Computed values

We ran r2SCAN+rVV10 on Si3N4 (10-10) (P63/m)/Ba2ZrO4 (001) (I4/mmm) and found that its ideal work of separation is 2.14 J/m², its smallest cross-interface atomic separation is 1.62 angstrom and its interface dipole barrier is 3.74 eV.
When a Cu (001) coating on Zr-terminated SrZrO3 (010) (orthorhombic perovskite structure) is calculated with r2SCAN+rVV10 (remark: this method failed a lab check: a work of adhesion's change between two substrates), the ideal work of separation is 1.25 J/m², the interfacial work of adhesion (bounded above by 2γ of the metal) is 1.25 J/m² and the equilibrium wetting angle θ_eq is 112 °.